Computed values

[PBEsol+D3] C12H14N4O6Cd in P-1, No. 2: electron effective mass = 1.87 m₀